Calculated properties

| compound | space group | functional | result |
|---|---|---|---|
| Zr4FeZn3 | #123 | r2SCAN + SOC | magnetic anisotropy energy (MAE) 0.11 meV per magnetic atom |
| V3Ru4Ga | #47 | r2SCAN + SOC | magnetic anisotropy energy (MAE) 0.019 meV per magnetic atom |
| Co2AlGe | P4/mmm | r2SCAN + SOC | magnetic anisotropy energy (MAE) -0.015 meV per magnetic atom |
| C12H44Cl2MnN8O10 | #2 | r2SCAN + SOC | magnetic anisotropy energy (MAE) 0.0017 meV per magnetic atom |
| MnGeSe3 | #11 | r2SCAN + SOC | magnetic anisotropy energy (MAE) 0.36 meV per magnetic atom; μ₀H_K 3.7 T |
| BaMoFeP2 | #119 | r2SCAN + SOC | magnetic anisotropy energy (MAE) 0.20 meV per magnetic atom |
| RhPt4 | #166 | r2SCAN + SOC | magnetic anisotropy energy (MAE) 2.9 meV per magnetic atom |
| Heusler Co2HfAl | - | r2SCAN + SOC | magnetic anisotropy energy (MAE) -0.24 meV per magnetic atom |
| La2Cr2Ge2N | #12 | r2SCAN + SOC | magnetic anisotropy energy (MAE) 0.054 meV per magnetic atom |
| V2CrNi | P4/mmm | r2SCAN + SOC | magnetic anisotropy energy (MAE) -0.0079 meV per magnetic atom |
| Y2MnRu5B2 | P4/mbm | r2SCAN + SOC | magnetic anisotropy energy (MAE) -0.78 meV per magnetic atom |
| SrRhAsO6 | #149 | r2SCAN + SOC | magnetic anisotropy energy (MAE) -4.7 meV per magnetic atom |
| Ti2FeIr2CuAl2 | #115 | r2SCAN + SOC | magnetic anisotropy energy (MAE) 1.1 meV per magnetic atom |
| Ni2Rh3 | #12 | r2SCAN + SOC | magnetic anisotropy energy (MAE) 0.020 meV per magnetic atom |
| CoPd3 | #166 | r2SCAN + SOC | magnetic anisotropy energy (MAE) 1.0 meV per magnetic atom |
| MnFe2Ir | #123 | r2SCAN + SOC | magnetic anisotropy energy (MAE) 1.4 meV per magnetic atom |